| Formula | Space group | Case | Functional | Remark | m_e* [m_0] |
|---|---|---|---|---|---|
| Pb5Se2Te3 | C2/m | +1% biaxial strain in the (001) plane, other dimensions held | DFT (LDA) | doubtful: the gap is so narrow that the bands may be inverted | 0.11 |
| Li2TaNbO6 | R-3 | - | DFT (LDA) | - | 0.60 |
| Cs3AuSe | P63/mmc | on the lattice of Cs3AuS | DFT-PBE | - | 0.57 |
| Al4PAs2Sb | Pm | +0.8% axial strain in the [001] direction | DFT-PBEsol | doubtful | 0.24 |
| RbAgCl2 | P-3m1 | - | DFT-PBE | - | 0.38 |
| InSbSeTe2 | - | 2D form, +6% equibiaxial in-plane strain | PW91 | - | 0.15 |
| KPCO | R3m | - | DFT-PBEsol | - | 2.32 |
| ordered In0.75Ga0.25P | P-43m | - | DFT-PBEsol | - | 0.06 |
| Sr2BiNbO6 | I4/m | at 2.5 GPa | DFT (LDA) | - | 0.55 |
| zinc tantalate (ZnTa2O6) | P4_2/mnm | - | DFT-PBE | - | 0.95 |
| SnMgS2 | P4mm | - | DFT (LDA) | - | 0.35 |
| LiBiZr2Se6 | Pmm2 | at 1 GPa | DFT (LDA) | doubtful: the gap is so narrow that the bands may be inverted | 0.58 |
| Hf3SSe5 | R3 | +1% biaxial strain in the (0001) plane | r2SCAN+D3(BJ) | - | 0.55 |
| SnSSe | P3m1 | +2.4% axial strain in the [1-100] direction | PBE+D3(BJ) | - | 0.32 |
| ordered In0.5Al0.5N | R3m | +0.8% axial strain in the [0001] direction | DFT-PBE | - | 0.10 |
| H2HgGeO4 | Pmc2_1 | - | DFT-r2SCAN | - | 0.25 |